Cu₂IN₂Sc in P6̄m2, hexagonal, (112̄0) face, 6.5 Å film by PBEsol => electronic DOS in a window of about ±0.2 eV centered on the Fermi energy 0.633 states/eV per atom
As₃Ga₃InSb in Cm, monoclinic, (010) face, 10.4 Å film by HSE06+D3(BJ)-ATM => calculated smallest direct gap 1.366 eV
IrNbSi in Pnma, orthorhombic, (001) face, 7.3 Å film by revPBE (remark: doubtful: it includes the strain energy of another functional's geometry) => surface formation energy 2.73 J/m^2
BaS₃Ta in P6₃/mmc, hexagonal, (101̄0) face, 11.8 Å film by PBE (remark: doubtful) => electronic DOS in a window of about ±0.2 eV centered on the Fermi energy 0.273 states/eV per atom